First-principles data

Within rev-vdW-DF2, germanium(II) telluride in P6₃/mmc is found to have a DOS at E_F of 0.117 states/eV per atom and an energy difference ΔE vs. the rock salt (B1) structure of 53.21 meV per atom.